- short-circuited Pt(001)/PbTiO3(001)/Pt(001) capacitor with a tetragonal P4mm film, 17 cation planes thick, ending in PbO, fcc Pt strained to fit the film, single domain, with Ba in place of all the outermost cations at its top interface: LDA on r²SCAN+rVV10 geometries (remark: not checked against measurements; carriers spilled into the film in r2SCAN+rVV10, so barriers and fields reflect a pinned band edge, not the interface; an interface reacted; such voltages were far off in lab checks, mostly with the wrong sign) (φn^top − φn^bottom)/e at zero displacement field -0.38 V
- shorted FeCAP made of (001)-oriented Pca21 Hf0.5Zr0.5O2 and Mo(110) electrodes, 8 cation planes thick, ordered alloy, bcc Mo strained to fit the film, abrupt single-domain model, polarization counted from cubic fluorite, with 1/6 O removed for each outermost cation at its top interface: r²SCAN+rVV10 (remark: not checked against measurements; such voltages were far off in lab checks, mostly with the wrong sign) (φn^top − φn^bottom)/e at zero displacement field 0.06 V
- short-circuited V(001)/PbTiO3(001)/V(001) capacitor with a tetragonal P4mm film, 16 cation planes thick, ending in TiO2 below and PbO above, bcc V strained to fit the film, abrupt single-domain model: LDA on r²SCAN+rVV10 geometries (remark: not checked against measurements; the electrode is strained by up to 7.9%; carriers spilled into the film in r2SCAN+rVV10, so barriers and fields reflect a pinned band edge, not the interface; sensitive to the k-mesh; such voltages were far off in lab checks, mostly with the wrong sign) (φn^top − φn^bottom)/e at zero displacement field 0.20 V
- shorted FeCAP made of (001)-oriented Pca21 Hf0.5Zr0.5O2 and W(110) electrodes, 8 cation planes thick, ordered alloy, bcc W strained to fit the film, abrupt single-domain model, polarization counted from cubic fluorite, with La in place of all the outermost cations and 1/2 O removed for each outermost cation at its top interface: LDA on r²SCAN+rVV10 geometries (remark: not checked against measurements; such voltages were far off in lab checks, mostly with the wrong sign) (φn^top − φn^bottom)/e at zero displacement field 0.19 V
- shorted FeCAP made of (111)-oriented Pca21 Hf0.5Zr0.5O2 and Ru(0001) electrodes, 6 cation planes thick, ordered alloy, hcp Ru strained to fit the film, abrupt single-domain model, polarization counted from cubic fluorite, with 1/2 O removed and 1/2 F added for each outermost cation at its top interface: RPBE on r²SCAN+rVV10 geometries (remark: not checked against measurements; such voltages were far off in lab checks, mostly with the wrong sign) (φn^top − φn^bottom)/e at zero displacement field -0.15 V
- a shorted capacitor of wurtzite Al0.67Sc0.33N (0001) between Mo(110) electrodes, 8 cation planes thick, ordered alloy with zigzag chains of the rarer cation, bcc Mo strained to fit the film, abrupt single-domain model, with 2/3 N added for each outermost cation at its top interface: r²SCAN+rVV10 (remark: not checked against measurements; an electrode reconstructed; such voltages were far off in lab checks, mostly with the wrong sign) (φn^top − φn^bottom)/e at zero displacement field 0.49 V
- short-circuited metal-insulator-metal stack (metal: Pt(111), insulator: wurtzite Al0.67Sc0.33N(0001)), 8 cation planes thick, ordered alloy with zigzag chains of the rarer cation, fcc Pt strained to fit the film, abrupt single-domain model, with 1/3 H added for each outermost cation at its top interface: PBEsol on r²SCAN+rVV10 geometries (remark: not checked against measurements; such voltages were far off in lab checks, mostly with the wrong sign) (φn^top − φn^bottom)/e at zero displacement field 0.05 V
- short-circuited metal-insulator-metal stack (metal: Al(111), insulator: wurtzite Al0.67Sc0.33N(0001)), 8 cation planes thick, ordered alloy with zigzag chains of the rarer cation, fcc Al strained to fit the film, abrupt single-domain model, with 1/3 N removed for each outermost cation at its top interface: r²SCAN+rVV10 (remark: not checked against measurements; an electrode reconstructed; such voltages were far off in lab checks, mostly with the wrong sign) (φn^top − φn^bottom)/e at zero displacement field -0.34 V
- short-circuited metal-ferroelectric-metal capacitor of P4mm BaTiO3(001) with RuO2-terminated SrRuO3(001) as the metal, 17 cation planes thick, ending in BaO, cubic perovskite SrRuO3 strained to fit the film, abrupt single-domain model, with Sr in place of all the outermost cations at its top interface: r²SCAN+rVV10 (remark: not checked against measurements; sensitive to spin; such voltages were far off in lab checks, mostly with the wrong sign) (φn^top − φn^bottom)/e at zero displacement field 0.05 V
- TiN/Al0.67Sc0.33N/TiN stack in short circuit ((0001)-oriented wurtzite film, Ti-terminated (111) electrodes), 8 cation planes thick, ordered alloy with zigzag chains of the rarer cation, rock-salt TiN strained to fit the film, single domain, with 1/3 N added for each outermost cation at its top interface: r²SCAN+rVV10 (remark: not checked against measurements; the electrode is strained by up to 5.6%; an interface reacted; carriers spilled into the film in r2SCAN+rVV10, so barriers and fields reflect a pinned band edge, not the interface; such voltages were far off in lab checks, mostly with the wrong sign) (φn^top − φn^bottom)/e at zero displacement field -0.54 V
- polar Pca2_1 Hf0.5Zr0.5O2(001) slab between the Ti faces of two TiN(111) electrodes shorted together, 8 cation planes thick, ordered alloy, rock-salt TiN strained to fit the film, abrupt single-domain model, polarization counted from cubic fluorite, with 1/2 O removed for each outermost cation at its top interface: LDA on r²SCAN+rVV10 geometries (remark: not checked against measurements; such voltages were far off in lab checks, mostly with the wrong sign) (φn^top − φn^bottom)/e at zero displacement field 0.14 V
- a shorted capacitor of wurtzite Al0.67Sc0.33N (0001) on Pt(111) and under Ti-ended TiN(111), 8 cation planes thick, ordered alloy with zigzag chains of the rarer cation, fcc Pt and rock-salt TiN strained to fit the film, abrupt single-domain model: TASK on r²SCAN+rVV10 geometries (remark: not checked against measurements; the top electrode is strained by up to 5.6%; such voltages were far off in lab checks, mostly with the wrong sign) (φn^top − φn^bottom)/e at zero displacement field -0.97 V
- shorted capacitor of polar (Pca21) Hf0.5Zr0.5O2 (001) on Ti-ended TiN(111) and under W(110), 8 cation planes thick, ordered alloy, rock-salt TiN and bcc W strained to fit the film, abrupt single-domain model, polarization counted from cubic fluorite: r²SCAN+rVV10 (remark: not checked against measurements; such voltages were far off in lab checks, mostly with the wrong sign) (φn^top − φn^bottom)/e at zero displacement field 0.81 V
- a shorted capacitor of tetragonal (P4mm) KNbO3 (001) between Al(001) electrodes, 16 cation planes thick, ending in NbO2 below and KO above, fcc Al strained to fit the film, abrupt single-domain model: TASK on r²SCAN+rVV10 geometries (remark: not checked against measurements; an electrode reconstructed; sensitive to the k-mesh; carriers spilled into the film in r2SCAN+rVV10, so barriers and fields reflect a pinned band edge, not the interface; such voltages were far off in lab checks, mostly with the wrong sign) (φn^top − φn^bottom)/e at zero displacement field 0.28 V
- a shorted capacitor of wurtzite Al0.67Sc0.33N (0001) on Ti-ended TiN(111) and under Al(111), 8 cation planes thick, ordered alloy with zigzag chains of the rarer cation, rock-salt TiN and fcc Al strained to fit the film, abrupt single-domain model: TASK on r²SCAN+rVV10 geometries (remark: not checked against measurements; the bottom electrode is strained by up to 5.6%; an electrode reconstructed; such voltages were far off in lab checks, mostly with the wrong sign) (φn^top − φn^bottom)/e at zero displacement field -0.03 V
- short-circuited metal-ferroelectric-metal capacitor of P4mm PbTiO3(001) with SrO-terminated SrRuO3(001) as the metal, 17 cation planes thick, ending in TiO2, cubic perovskite SrRuO3 strained to fit the film, abrupt single-domain model, with Zr in place of all the outermost cations at its top interface: LDA on r²SCAN+rVV10 geometries (remark: not checked against measurements; sensitive to spin; a band edge is near the Fermi level in r2SCAN+rVV10, so carriers may spill into the film; carriers spilled into the film in r2SCAN+rVV10, so barriers and fields reflect a pinned band edge, not the interface; such voltages were far off in lab checks, mostly with the wrong sign) (φn^top − φn^bottom)/e at zero displacement field -0.24 V